Computed values

Compound & System & Theory & Remark & Result \\
\hline
free-standing (111) slab of polar orthorhombic (Pca21) HfO2 with 5 cation layers & polar axis along c, 2 O per surface replaced by 2 F each, per 45 Å² cell & PBEsol on r²SCAN+rVV10 geometries & not checked against measurements; includes the effect of the field from its faces' net charge & area-normalized excess energy ΔE/2A (average of both faces, relative to the crystal and free HF and H2O at 0 K) 0.034 J/m^2; E_form referenced to monoclinic P21/c bulk and free molecular HF and H2O at 0 K 69.6 meV per cation \\
unsupported ultrathin film of alpha-phase Ga2O3 (corundum, R-3c) consisting of 3 cation layers parallel to (10-10) & orientation given in the axes of a 5.0 × 5.0 × 13.4 Å cell, both faces clean & r²SCAN+rVV10 & not checked against measurements; the film left that phase as it relaxed, and what it became depends on the search & surface excess energy per unit area relative to the parent crystal, averaged over both sides 1.656 J/m^2; excess energy over the bulk β (C2/m) phase 1154.1 meV per cation; unsigned vacuum potential jump ΔV_vac between opposite faces 0.66 eV \\
a free-standing (101) film of 8 cation layers cut from polar orthorhombic (Pca21) ZrO2 & polar axis c, in-plane lattice relaxed, with areas as cut, bare, faces named by its polarization as cut & HSE06 on r²SCAN+rVV10 geometries & not checked against measurements; the film left that phase as it relaxed, and what it became depends on the search & surface excess energy per unit area relative to the parent crystal, averaged over both sides 1.519 J/m^2; E_vac(P+ face) − E_vac(P− face) 0.00 eV \\
freestanding (0001)-oriented film of wurtzite ZnO (P63mc, 6 cation layers thick) & 2×2 slab model with a 36 Å² cross section, F⁻/H⁺ added to the positive/negative side, 1 per side & r²SCAN on r²SCAN+rVV10 geometries & not checked against measurements; unsure, as the film's gap is nearly or fully closed in r2SCAN+rVV10; includes the effect of the field from its faces' net charge & slab energy in excess of the bulk crystal and free HF at 0 K, divided by the total area of both surfaces 0.958 J/m^2; relative energy (bulk P63mc wurtzite plus free HF at 0 K set to zero) 180.2 meV per cation \\
free-standing rock-salt (Fm-3m) GaN(110) slab with 10 cation layers & cell: 2×2, cell area: 50 Å², H2O uptake: 3 per face per cell & LDA on r²SCAN+rVV10 geometries & not checked against measurements; the film's outer layers changed phase & slab energy in excess of the bulk crystal and free H2O at 0 K, divided by the total area of both surfaces -1.609 J/m^2; relative energy (bulk P63mc wurtzite plus free H2O at 0 K set to zero) 619.8 meV per cation \\
free-standing (001) slab of polar orthorhombic (Pca21) Hf0.5Zr0.5O2 with 6 cation layers & [001] polar axis, layer-by-layer Hf/Zr ordering, NH3 adsorption on both faces (2 per face per 26 Å²), faces assigned by as-cut polarity & PBEsol on r²SCAN+rVV10 geometries & not checked against measurements; the film left that phase as it relaxed, and what it became depends on the search & slab energy in excess of the bulk crystal and free NH3 at 0 K, divided by the total area of both surfaces 0.313 J/m^2; ΔE vs. bulk m-phase (P21/c) and free NH3 at 0 K 141.8 meV per cation \\